Calculated properties

Calculations on CH2C(CH2)NH(ads) → CH2C(CH2)N(ads) + H(ads) on HfN(100) with mixed Hf/N termination with harmonic transition-state theory on rev-vdW-DF2 (remark: this method missed its lab check on barriers) yield a log10 of the rate constant of the forward reaction in s⁻¹ at 200 °C of -1.4, a log10 of the rate constant of the forward reaction in s⁻¹ at 300 °C of 1.1, a log10 of the rate constant of the forward reaction in s⁻¹ at 400 °C of 2.9 and a base-10 logarithm of the per-site reverse rate constant in s⁻¹ at 300 °C and unit coverages of 1.6.